Simulation summary

formula, symmetry, method, result
La2NiP, Cmcm, r2SCAN+rVV10, states at the Fermi level per eV per atom of its element (La 5d) 0.63; states at the Fermi level per eV per atom of its element (La 4f) 0.051; states at the Fermi level per eV per atom of its element (Ni 3d) 0.47; states at the Fermi level per eV per atom of its element (P 3p) 0.049
Ba3In8Ga3, #12, r2SCAN meta-GGA, states at the Fermi level per eV per atom of its element (Ba 5d) 0.45; states at the Fermi level per eV per atom of its element (In 5s) 0.079; states at the Fermi level per eV per atom of its element (In 5p) 0.33; states at the Fermi level per eV per atom of its element (Ga 4s) 0.081; states at the Fermi level per eV per atom of its element (Ga 4p) 0.30